[r²SCAN] LaGdO3 in Pnma, no. 62: me* (DOS) = 10 m0, effective conduction band density of states (300 K) = 8.2e+20 per cm³, splitting between the lowest CB and the next like-spin CB = 0.00 eV, effective mass of holes = 3.7 m0, hole DOS mass mdh = 3.9 m0, effective density of states at the valence band edge at room temperature = 1.9e+20 per cm³
[r2SCAN+U] GdFe3(BO3)4 in P3_121, no. 152: me* (DOS) = 22 m0, effective conduction band density of states (300 K) = 2.5e+21 per cm³, splitting between the lowest CB and the next like-spin CB = 0.00 eV, effective mass of holes = 4.0 m0, hole DOS mass mdh = 3.7 m0, effective density of states at the valence band edge at room temperature = 1.8e+20 per cm³
[r2SCAN+rVV10] YHCl2 in P63/mmc: me* (DOS) = 6.7 m0, effective conduction band density of states (300 K) = 4.3e+20 per cm³, energy separation to the next conduction band = 0.00 eV, effective mass of holes = 1.7 m0, hole DOS mass mdh = 2.0 m0, effective density of states at the valence band edge at room temperature = 6.9e+19 per cm³
[r²SCAN] LiNpVO6 in P-1, no. 2: me* (DOS) = 5.9 m0, effective conduction band density of states (300 K) = 3.6e+20 per cm³, splitting between the lowest CB and the next like-spin CB = 0.00 eV, separation between the spin-up and spin-down conduction band minima = 0.36 eV, hole DOS mass mdh = 21 m0, effective density of states at the valence band edge at room temperature = 2.4e+21 per cm³
[r²SCAN] LaAg(SeO4)2 in P-1, no. 2: me* (DOS) = 0.51 m0, effective conduction band density of states (300 K) = 9.1e+18 per cm³, energy separation to the next conduction band = 1.05 eV, effective mass of holes = 5.2 m0, hole DOS mass mdh = 9.1 m0, effective density of states at the valence band edge at room temperature = 6.9e+20 per cm³
[r2SCAN+rVV10] C12H6O2S2 in P21/c: me* (DOS) = 12 m0, effective conduction band density of states (300 K) = 1e+21 per cm³, energy separation to the next conduction band = 0.00 eV, effective mass of holes = 2.8 m0, hole DOS mass mdh = 5.0 m0, effective density of states at the valence band edge at room temperature = 2.8e+20 per cm³
[r²SCAN] BiP3O9 in P2_1/c, no. 14: me* (DOS) = 4.4 m0, effective conduction band density of states (300 K) = 2.3e+20 per cm³, energy separation to the next conduction band = 0.00 eV, effective mass of holes = 2.3 m0, hole DOS mass mdh = 2.8 m0, effective density of states at the valence band edge at room temperature = 1.2e+20 per cm³
[r2SCAN+U] Li2CdMnF6 in R3, no. 146: me* (DOS) = 0.36 m0, effective conduction band density of states (300 K) = 5.3e+18 per cm³, splitting between the lowest CB and the next like-spin CB = 4.25 eV, separation between the spin-up and spin-down conduction band minima = 0.28 eV, effective mass of holes = 20 m0, hole DOS mass mdh = 22 m0
[r2SCAN+rVV10] C5H9ErN2O8 in C222_1, no. 20: me* (DOS) = 8.4 m0, effective conduction band density of states (300 K) = 6.1e+20 per cm³, energy separation to the next conduction band = 0.01 eV, effective mass of holes = 5.7 m0, hole DOS mass mdh = 6.7 m0, effective density of states at the valence band edge at room temperature = 4.3e+20 per cm³
[r²SCAN] Y4C3 in I-43d: me* (DOS) = 0.74 m0, effective conduction band density of states (300 K) = 1.6e+19 per cm³, energy separation to the next conduction band = 0.00 eV, effective mass of holes = 0.27 m0, hole DOS mass mdh = 0.65 m0, effective density of states at the valence band edge at room temperature = 1.3e+19 per cm³
[r²SCAN] AsP2O7 in P1: me* (DOS) = 6.8 m0, effective conduction band density of states (300 K) = 4.4e+20 per cm³, energy separation to the next conduction band = 2.00 eV, effective mass of holes = 5.0 m0, hole DOS mass mdh = 7.3 m0, effective density of states at the valence band edge at room temperature = 4.9e+20 per cm³
[r²SCAN] EuO2 in C2/m, no. 12: me* (DOS) = 11 m0, effective conduction band density of states (300 K) = 8.6e+20 per cm³, splitting between the lowest CB and the next like-spin CB = 0.00 eV, effective mass of holes = 11 m0, hole DOS mass mdh = 8.3 m0, effective density of states at the valence band edge at room temperature = 6e+20 per cm³
[r2SCAN+U] BaAcFeO4 in I4mm: me* (DOS) = 11 m0, effective conduction band density of states (300 K) = 9.2e+20 per cm³, splitting between the lowest CB and the next like-spin CB = 0.00 eV, effective mass of holes = 1.2 m0, hole DOS mass mdh = 4.4 m0, effective density of states at the valence band edge at room temperature = 2.3e+20 per cm³
[r2SCAN+U] FeInO3 in R-3, no. 148: me* (DOS) = 12 m0, effective conduction band density of states (300 K) = 1e+21 per cm³, splitting between the lowest CB and the next like-spin CB = 0.06 eV, effective mass of holes = 4.6 m0, hole DOS mass mdh = 13 m0, effective density of states at the valence band edge at room temperature = 1.2e+21 per cm³
[r²SCAN] Cs3RbAu4 in Pmmm: me* (DOS) = 0.30 m0, effective conduction band density of states (300 K) = 4.1e+18 per cm³, energy separation to the next conduction band = 0.31 eV, effective mass of holes = 0.23 m0, hole DOS mass mdh = 0.22 m0, effective density of states at the valence band edge at room temperature = 2.5e+18 per cm³
[r2SCAN+rVV10] Sr3AsN in Pm-3m, no. 221: me* (DOS) = 0.58 m0, effective conduction band density of states (300 K) = 1.1e+19 per cm³, energy separation to the next conduction band = 0.00 eV, effective mass of holes = 0.52 m0, hole DOS mass mdh = 0.96 m0, effective density of states at the valence band edge at room temperature = 2.4e+19 per cm³